Computed values

compound  space group  system  theory  remark  ionization potential [eV]
(010) Ca1 Cu4 O8 Sr3 surface  Pmmm, orthorhombic  terminated by half a layer of Cu4O4, with Sr3CaO4 beneath, from the bulk band edges  HSE06  -  5.16
(101) Mg1 Ni2 O4 surface  I4_1/a, tetragonal  terminated by half a layer of Ni, with Mg beneath, from the bulk band edges  HSE06  -  4.83
(10-10) Ba3 Mg1 O9 Ru2 surface  P6_3/mmc, hexagonal  terminated by Ba2O2 (out of Ba2Ru2O2), with 2 O, 2 Ru (out of Ba2Ru2O2) and 4 O beneath, from the bulk band edges  HSE06  -  4.35
InGa7N8  Cm  (021) surface, ending in InGa3N4 over N, from the bulk band edges  r2SCAN  -  5.53
(001) Bi1 Sb1 Te3 surface  P2/m, monoclinic  terminated by 2 Te, with BiSb beneath, from the bulk band edges  r2SCAN+rVV10  -  4.89
(001) layered perovskite K2SrTa2O7 surface  -  K-terminated, with O beneath, from the bulk band edges  r2SCAN  -  4.17
Cu2BeSiSe4  I-42m  (102) surface, ending in Cu2BeSiSe4 over Cu2BeSiSe4, from the bulk band edges  HSE06  -  5.66
(10-1) Ba2 Se2 Sn1 Te2 surface  P2_1/m, monoclinic  Ba-terminated, with Te beneath, from the bulk band edges  HSE06  -  4.45
(110) Ca2 O4 Pd1 surface  Pbam, orthorhombic  Ca-terminated, with O and O beneath, from the bulk band edges  HSE06  -  4.53
(110) Hf7 O16 Zr1 surface  P1, triclinic  terminated by 4 O, with 2 O and 2 Hf beneath, from the bulk band edges  r2SCAN  -  6.32
(121) C4H14MnN8O6 surface  P-1, triclinic  H-terminated, with H, O, H and CHNO2 beneath, from the bulk band edges  r2SCAN+rVV10  -  4.26
(100) Al1 Ga7 Sb8 surface  F-43m, cubic  terminated by half a layer of Ga, with 4 Sb beneath, from the bulk band edges  r2SCAN+rVV10  -  4.50
(001) F5 O1 Sn2 surface  C2/m, monoclinic  terminated by half a layer of Sn, with F beneath, from the bulk band edges  r2SCAN  -  7.01
(116) As1 Cu1 In2 Te2 surface  I-4m2, tetragonal  Te-terminated, with CuIn2As beneath, from the bulk band edges  r2SCAN+rVV10  -  4.76
(10-1) Cs(C2HO4)(C2H2O4)·2H2O surface  P-1, triclinic  terminated by half a layer of H, with O, half a layer of H and Cs beneath, from the bulk band edges  HSE06  -  6.59
(100) Cs3 O3 Sb1 surface  P2_13, cubic  terminated by 2 Cs, with O beneath, from the bulk band edges  HSE06  -  3.73
Sr2CuAgAs2  P-6m2  (0001) surface, ending in half a plane of Sr over AgAs, from the bulk band edges  r2SCAN  The ionisation energy lies outside the usual range, so it may be wrong  1.49
(100) Mo4 O15 Y2 surface  P2_1/c, monoclinic  terminated by half a layer of O, with O and MoO beneath, from the bulk band edges  HSE06  -  9.53
Sr(N3)2  Fddd  (011) surface, ending in N over N, N and Sr, from the bulk band edges  r2SCAN  -  6.67
Cs2CoO3  Cmce  (001) surface, ending in CsO over CsO and Co, from the bulk band edges  r2SCAN+U  -  4.19
(11-20) 2H delafossite CuCrO2 surface  -  CuCrO2-terminated, with CuCrO2 beneath, from the bulk band edges  HSE06  -  5.37
(11-1) Ag2 Ga2 Se1 Te3 surface  C2, monoclinic  AgTe-terminated, with GaTe beneath, from the bulk band edges  r2SCAN+rVV10  -  5.19
(11-20) N7 Si4 Sr1 Y1 surface  P6_3mc, hexagonal  terminated by N (out of SiN2), with SiN (out of SiN2) and SrYSi2N3 beneath, from the bulk band edges  HSE06  -  6.61
(111) half-Heusler TiCoSb surface  F-43m, cubic  Ti-terminated, with Co beneath, from the bulk band edges  HSE06  -  4.31